| Compound | Space group | Functional | Polycrystalline longitudinal sound velocity [km s⁻¹] | Transverse acoustic velocity vT in polycrystalline form [km s⁻¹] | θD from the mean sound velocity [K] |
|---|---|---|---|---|---|
| HfZrMo2Si2 | Cm | GGA-PBEsol | 6.104 | 3.451 | 451.8 |